Compound  Case  Method  Remark  Mixing enthalpy ΔH_mix with respect to ZrSnS2Se2 and ZrSnS2Te2 in the same 2D structure [meV per atom]
ZrSnS2TeSe  two-dimensional structure  r2SCAN  doubtful: it includes the strain energy of another functional's geometry  4.284